DFT results

| Formula | System | Method | Remark | Log10 of the uptake rate on oxidised Ru over that on SiO2 (150 °C) |
|---|---|---|---|---|
| disordered RuO2 layer on Ru(0001), with 3.8 OH per nm² (a model of ruthenium's native oxide) versus amorphous SiO2 with 4.1 OH per nm² | initial uptake of tricarbonyl(trimethylenemethane)ruthenium with no inhibitor, precursor partial pressure 10 Pa | transition-state theory on optB88-vdW//r2SCAN+rVV10 (no better than guessing on published processes) | r2SCAN+rVV10 missed its lab check on sticking probabilities; first steps on ideal surfaces, not a film's selectivity; one patch of a glass that a learned potential made; the reference surface relaxed to a lower form; the slab has a lower form; this approach missed its lab check on selectivity; uptake on oxidised Ru may be too low | 1.1 |